formula  system  method  remark  result
hydrolysis of the Si-Si bond in Si(OH)₂F-SiH₃ (a cluster model of silicon) in aqueous solution  3 further explicit waters, in pure water, associative path  r2SCAN-D4/SMD//B3LYP-D4  this method missed its lab check  G(reactant complex) − G(separated reactants) at 25 °C 2.1 kJ mol⁻¹; Gibbs free energy of the first transition state (Si-O bond formation and H transfer) relative to the separated reactants at 25 °C 42.6 kJ mol⁻¹; free energy of the adduct intermediate relative to the isolated reactants at 25 °C 38.3 kJ mol⁻¹; Gibbs free energy of TS2 (Si–Si cleavage with 3 H transfers) relative to the separated reactants at 25 °C 76.4 kJ mol⁻¹; ΔG(separated reactants → product complex) at 25 °C -104.5 kJ mol⁻¹
the aqueous cleavage of the Ti-O bond of Ti(OH)3-OTi(OH)3 (a cluster model of TiO2) by HCl  3 further explicit waters, etchant at 1 mol/L, its parts already together, a path on which the metal first binds the new group  LC-ωPBE-D3(BJ)/SMD//B3LYP-D4  this method missed its lab check; includes the metal's uptake of water; the metal may hold too few waters; forms with a further bridge, which can be much lower, were left out  G(reactant complex) − G(separated reactants) at 25 °C -20.1 kJ mol⁻¹; G(TS1) − G(separated reactants) for Ti–Cl formation at 25 °C -5.2 kJ mol⁻¹; free-energy difference at 25 °C (first intermediate, with the bond intact and a non-water entering group attached to the metal, minus separated reactants) -13.5 kJ mol⁻¹; ΔG(separated reactants → TS2) at 25 °C (H transfer) 25.8 kJ mol⁻¹; ΔG(IM2) relative to isolated reactants (bond unbroken, new metal-bound group other than H₂O, T = 25 °C) 3.1 kJ mol⁻¹; G(TS3, Ti-O breaking) − ΣG(isolated reactants) at 25 °C 31.7 kJ mol⁻¹
Sn–O bond cleavage in Sn(OH)₃-OSn(OH)₃ (SnO₂ cluster model) by two HF molecules in aqueous solution  3 further explicit waters, etchant at 1 mol/L, its parts already together, a path on which the metal first binds the new group  ωB97M-V/C-PCM//B3LYP-D4  this method missed its lab check; includes the metal's uptake of water; the metal may hold too few waters; forms with a further bridge, which can be much lower, were left out  G(reactant complex) − G(separated reactants) at 25 °C -81.2 kJ mol⁻¹; Gibbs free energy of the first transition state (Sn-F bond formation and H transfer) relative to the separated reactants at 25 °C -75.9 kJ mol⁻¹; free-energy difference at 25 °C (first intermediate, with the bond intact and a non-water entering group attached to the metal, minus separated reactants) -143.6 kJ mol⁻¹; free energy of the second transition state (Sn–F bond formation and hydrogen transfer) with respect to the isolated reactants at 25 °C -103.9 kJ mol⁻¹; ΔG(IM2) relative to isolated reactants (bond unbroken, new metal-bound group other than H₂O, T = 25 °C) -175.2 kJ mol⁻¹; G(TS3, Sn-O breaking) − ΣG(isolated reactants) at 25 °C -100.5 kJ mol⁻¹
Si–Si bond oxidation in SiH₂(OH)-SiH(SiH₃)₂ (Si cluster model) by aqueous HO₂⁻  3 further explicit waters, etchant at 1 mol/L, multistep oxidation  ωB97M-V/SMD//B3LYP-D4  this method missed its lab check  G(reactant complex) − G(separated reactants) at 25 °C -11.2 kJ mol⁻¹; G(TS1) − G(separated reactants) for Si–O formation at 25 °C 17.6 kJ mol⁻¹; free energy of the adduct intermediate relative to the isolated reactants at 25 °C -2.0 kJ mol⁻¹; G_rel of TS2 (Si–O formation + Si–Si scission + O–O scission + H transfer, 25 °C, zero at isolated reactants) 7.4 kJ mol⁻¹; ΔG(separated reactants → product complex) at 25 °C -524.7 kJ mol⁻¹
aqueous oxidation of the Si-B bond of Si(OH)3-BH3⁻ (a cluster model of boron-doped silicon) by H2O2  3 further explicit waters, etchant at 1 mol/L, one-step oxidation  r2SCAN-D4/SMD//B3LYP-D4  this method missed its lab check  G(reactant complex) − G(separated reactants) at 25 °C 9.0 kJ mol⁻¹; Gibbs energy of the transition state relative to the separated reactants (Si-O forms, B-O forms, Si-B breaks, O-O breaks and H transfer, 25 °C) 71.6 kJ/mol; ΔG(separated reactants → product complex) at 25 °C -481.3 kJ mol⁻¹
cleavage of the Si–O bond by aqueous H₂F₃⁻ in the Si(OH)₂F-OSi(OH)₃ cluster model of SiO₂  3 further explicit waters, etchant at 1 mol/L, associative path  LC-ωPBE-D3(BJ)/SMD//B3LYP-D4  this method missed its lab check  G(reactant complex) − G(separated reactants) at 25 °C 5.9 kJ mol⁻¹; Gibbs free energy of the first transition state (Si-F bond formation and 2 H transfers) relative to the separated reactants at 25 °C 26.3 kJ mol⁻¹; Gibbs energy change from the separated reactants to the first intermediate (adduct) at 25 °C 6.7 kJ mol⁻¹; ΔG(separated reactants → TS2) at 25 °C (H transfer) 28.0 kJ mol⁻¹; ΔG(separated reactants → adduct Int2) at 25 °C 27.1 kJ mol⁻¹; G(TS3, Si-O breaking) − ΣG(isolated reactants) at 25 °C 33.7 kJ mol⁻¹
aqueous cleavage of the Si-F bond of Si(OSiH3)3-F (a cluster model of fluorinated SiO2) by H3PO4  3 further explicit waters, etchant at 1 mol/L, associative path  ωB97M-V/C-PCM//B3LYP-D4  this method missed its lab check  G(reactant complex) − G(separated reactants) at 25 °C 30.6 kJ mol⁻¹; free energy of the adduct intermediate relative to the isolated reactants at 25 °C 54.6 kJ mol⁻¹; ΔG_TS2 (Si-F breaking + H transfer, T = 25 °C, relative to the free reactants) 78.6 kJ mol⁻¹; ΔG(separated reactants → product complex) at 25 °C 52.1 kJ mol⁻¹
reaction of the F⁻ anion with the silicon nitride model compound Si(NHSiH₃)F₂-NHSiH₃ to break the Si–N bond under aqueous conditions  3 further explicit waters, etchant at 1 mol/L, associative path  PBE0-D3(BJ)/SMD//B3LYP-D4  this method missed its lab check  G(reactant complex) − G(separated reactants) at 25 °C 23.6 kJ mol⁻¹; Gibbs free energy of the first transition state (Si-O bond formation and H transfer) relative to the separated reactants at 25 °C 55.3 kJ mol⁻¹; Gibbs energy change from the separated reactants to the first intermediate (adduct) at 25 °C 21.4 kJ mol⁻¹; relative Gibbs energy of TS2 (2 H transfers, 25 °C, separated reactants = 0) 45.4 kJ mol⁻¹; ΔG(separated reactants → adduct Int2) at 25 °C 13.7 kJ mol⁻¹; ΔG‡ for Si-F bond formation via TS3 measured from the separated reactants at 25 °C 56.4 kJ mol⁻¹